| formula | space group | system | method | remark | calculated bandgap [eV] |
|---|---|---|---|---|---|
| Rb2RuCl5Br(100) surface | I4mm, no. 107 | film thickness 14.1 Å | HSE06 | doubtful | 1.53 |